[r2SCAN+U+rVV10] CoSb2F8 in C2/m, no. 12: sizes of spin moments (with spin-orbit coupling, Co) = 2.61 μB, net spin moment (with spin-orbit coupling) = 3.00 μB per formula unit